Calculated properties

| crystal | symmetry | system | method | remark | result |
|---|---|---|---|---|---|
| Al2 Au1 Zr2 | P4/mbm | - | WC | - | electronic density of states near the Fermi level (within about 0.2 eV) 0.372 states/eV per atom |
| Mg2RuH6 | Fm-3m | (111) surface, 11.4 Å film | TASK | - | ionization potential (IP) 5.21 eV |
| Li2 Na2 Np1 O5 | Cm | - | HISS | doubtful | harmonic average of the effective mass of holes over crystal directions 2.470 mₑ |
| Ag2 Sn1 | P-62m | neutral silver monovacancy (13-fold site), 27-atom host supercell | hybrid DFT (HSE06) | - | electronic density of states near the Fermi level (within about 0.4 eV) 0.275 states/eV per atom |